DFT results

PBEsol run on tetragonal CdSO₄ (I4̄) finished: lowest optical phonon frequency at Γ (imaginary shown as negative) = 69.55 cm-1
SevenNet-0 (machine-learned potential) run on tetragonal SnTe₃ (P4/mmm) finished: lowest optical phonon frequency at Γ (imaginary shown as negative) = -31.12 cm-1
r²SCAN run on tetragonal ordered Mg₀.₂₅Cd₀.₂₅Zn₀.₅ (I4/mmm), lattice parameters set to MgAuZn₂ values finished: lowest optical phonon frequency at Γ (imaginary shown as negative) = 132.4 cm-1
r²SCAN run on rhombohedral BeHg₂ZnTe₄ (R3m), (101̄0) biaxial strain, ε = +1.2% finished: lowest optical phonon frequency at Γ (imaginary shown as negative) = 17.88 cm-1